1. surface step CH2CH* + O* → CH2C* + OH* on the (0001) face of ruthenium: r2SCAN+rVV10//rev-vdW-DF2 (remark: not checked against measurements) surface reaction energy ΔE, each adsorbate in its own cell 0.24 eV